First-principles data

According to PBEsol+DMFT at 600 K, La3Os2O10 (C2/m) (double counting: following, bands: pbesol, kelvin: 600) has a resistivity's change with a tenth of the assumed scattering rate of 42 %, a paramagnet's power factor at 600 K by DMFT of 1.4 μW/(cm K²) and a paramagnet's electronic thermal conductivity at 600 K by DMFT of 0.7 W/(m K).
According to r2SCAN+DMFT at 600 K, double perovskite Ba2YReO6 has a resistivity's change with a tenth of the assumed scattering rate of 10 %, a paramagnet's electronic thermal conductivity at 600 K by DMFT of 0.5 W/(m K) and a paramagnet's power factor at 600 K by DMFT of 0.2 μW/(cm K²).
At the r2SCAN+DMFT at 600 K with J = 0.6 eV and a fixed double counting level, Heusler Co2MnSi (j: 0.6, double counting: fixed, bands: r2scan, kelvin: 600) shows a resistivity's change with a tenth of the assumed scattering rate of 24 %, a paramagnet's power factor at 600 K by DMFT of 3.2 μW/(cm K²) and a paramagnet's electronic thermal conductivity at 600 K by DMFT of 9.3 W/(m K).
According to r2SCAN+DMFT at 600 K with J = 1.05 eV and a fixed double counting, FeIr (P-6m2) (j: 1.05, double counting: fixed, bands: r2scan, kelvin: 600) has a resistivity's change with a tenth of the assumed scattering rate of 15 %, a paramagnet's power factor at 600 K by DMFT of 0.2 μW/(cm K²) and a paramagnet's electronic thermal conductivity at 600 K by DMFT of 25.2 W/(m K).
At the r2SCAN+DMFT at 600 K with a fixed double counting level, Sr5Ti5O13 (P4/m) (double counting: fixed, bands: r2scan, kelvin: 600) shows a resistivity's change with a tenth of the assumed scattering rate of 59 %.
According to r2SCAN+DMFT at 600 K with a fixed double counting, FeZn2 (Cmcm) has a resistivity's change with a tenth of the assumed scattering rate of 6 %, a paramagnet's power factor at 600 K by DMFT of 1.7 μW/(cm K²) and a paramagnet's electronic thermal conductivity at 600 K by DMFT of 11.4 W/(m K).
According to r2SCAN+DMFT at 600 K with a fixed double counting, Co2B (I4/mcm) has a resistivity's change with a tenth of the assumed scattering rate of 46 %.
At the r2SCAN+DMFT at 600 K with a fixed double counting level, Mn3Co4Al (I4/mmm) shows a resistivity's change with a tenth of the assumed scattering rate of 3 %, a paramagnet's power factor at 600 K by DMFT of 1.8 μW/(cm K²) and a paramagnet's electronic thermal conductivity at 600 K by DMFT of 9.7 W/(m K).
According to r2SCAN+DMFT at 600 K with a fixed double counting, Fe3Mo5N8 (C2/m) (double counting: fixed, bands: r2scan, kelvin: 600) has a resistivity's change with a tenth of the assumed scattering rate of 14 %, a paramagnet's power factor at 600 K by DMFT of 0.3 μW/(cm K²) and a paramagnet's electronic thermal conductivity at 600 K by DMFT of 6.6 W/(m K).
At the r2SCAN+DMFT at 600 K level, CsW2O6 (Fd-3m) shows a resistivity's change with a tenth of the assumed scattering rate of 34 % and a paramagnet's electronic thermal conductivity at 600 K by DMFT of 1.5 W/(m K).
At the r2SCAN+DMFT at 600 K with a fixed double counting level, NbMn (Pm-3m) shows a resistivity's change with a tenth of the assumed scattering rate of 89 %.
According to r2SCAN+DMFT at 600 K with a fixed double counting, Re12Os17 (I-43m) has a resistivity's change with a tenth of the assumed scattering rate of 68 %.
At the PBEsol+DMFT at 600 K with a fixed double counting level, quadruple perovskite BiCu3Mn4O12 (double counting: fixed, bands: pbesol, kelvin: 600) shows a resistivity's change with a tenth of the assumed scattering rate of 11 %, a paramagnet's power factor at 600 K by DMFT of 3.1 μW/(cm K²) and a paramagnet's electronic thermal conductivity at 600 K by DMFT of 2.3 W/(m K).
At the PBEsol+DMFT at 600 K level, Tl2Ru2O7 pyrochlore (double counting: following, bands: pbesol, kelvin: 600) shows a resistivity's change with a tenth of the assumed scattering rate of 10 %, a paramagnet's power factor at 600 K by DMFT of 0.0 μW/(cm K²) and a paramagnet's electronic thermal conductivity at 600 K by DMFT of 3.8 W/(m K).
At the r2SCAN+DMFT at 600 K with a fixed double counting level, YMn6Sn4Ge2 (P6/mmm) shows a resistivity's change with a tenth of the assumed scattering rate of 1 %, a paramagnet's power factor at 600 K by DMFT of 0.1 μW/(cm K²) and an electrons' thermal conductivity at 600 K by DMFT of 6.36 W/(m K).
At the r2SCAN+DMFT at 600 K with a fixed double counting level, Mn5Fe (Cmmm) shows a resistivity's change with a tenth of the assumed scattering rate of 5 %, a paramagnet's power factor at 600 K by DMFT of 0.0 μW/(cm K²) and a paramagnet's electronic thermal conductivity at 600 K by DMFT of 13.4 W/(m K).